Computed values

MnV2 [I41/amd]; r2SCAN (remark: doubtful); DOS near EF (about ±0.4 eV): 1.033 states/eV per atom; near-EF spin polarization: -0.98 %; Γ-point frequency of the computational cell's topmost phonon branch: 415.7 cm-1; largest single-site spin moment (m_max): 3.385 μ_B
CaIn2S4 [Cccm]; DD-RSH-CAM; calculated Eg: 3.54 eV; vs expt.: CaIn2S4 (Fd-3m): optical gap = 2.03 eV (powder, direct, hydrothermal microspheres, UV-Vis DRS Tauc plot)
ordered Hf0.5Zr0.5SeTe [No. 8]; r²SCAN+D3(BJ); shortest Zr–neighbor distance in the first coordination shell: 2.686 Å; longest Zr–neighbour distance in the first coordination sphere: 2.908 Å
B2 NiMn [No. 221], +0.8% uniaxial deformation along [110]; r²SCAN-L; magnetic moment: 2.25 Bohr magnetons per atom